InAl7N5AsP2 [No. 6] by GGA-PBEsol → lowest zone-center optical phonon frequency (negative if imaginary) 67.81 1/cm
MgBi4O8 [No. 2] by r²SCAN → lowest zone-center optical phonon frequency (negative if imaginary) 48.46 1/cm
CdBe4SSe4 [No. 119] by PET-MAD-S 1.6 (machine-learned potential) → lowest zone-center optical phonon frequency (negative if imaginary) 52.04 1/cm
lithium zinc nitride [No. 216] by GGA-PBEsol → lowest zone-center optical phonon frequency (negative if imaginary) 342.7 1/cm, Tr(κ_L)/3 at room temperature 15.40 W/(m·K), mean κ_lat of the monoisotopic crystal at room temperature 18.36 W/(m·K)
NaLiSrBr4 [Cm], at 4 GPa by GGA-PBEsol → lowest zone-center optical phonon frequency (negative if imaginary) 45.72 1/cm
chalcopyrite lithium aluminum ditelluride by GGA-PBEsol → lowest zone-center optical phonon frequency (negative if imaginary) 46.26 1/cm, average ε_∞ 6.287, direction-averaged n(0) 2.507, optical birefringence (extraordinary minus ordinary) 0.067
Si2CN4 [No. 41], +2.25% shear strain between [001] and [100] by r²SCAN → lowest zone-center optical phonon frequency (negative if imaginary) 99.10 1/cm, average ε_∞ 3.344, direction-averaged n(0) 1.829
Sc2HfN2 [No. 71] by HSE06 → lowest zone-center optical phonon frequency (negative if imaginary) 160.8 1/cm